First-principles data

r²SCAN with HSE06 band edges gives a substitutional O impurity at the P site in CoP2 (P2_1/c, no. 14) (site 4e at 0.34 0.63 0.13) a unpaired electrons (charge +1) of 0.00 and a unpaired electrons (charge 0) of 1.
r²SCAN with HSE06 band edges predicts that a N-site vacancy in Cs2Pd(N3)4 (P2_1/c, no. 14) (site 4e at 0.16 0.68 0.63) (remark: Its formation energy is below zero at every Fermi level, so either the crystal takes up this defect in bulk, or a competing phase that would limit it isn't listed) has a unpaired electrons (charge +1) of 0.00, a unpaired electrons (charge 0) of 1 and a unpaired electrons (charge -1) of 0.00.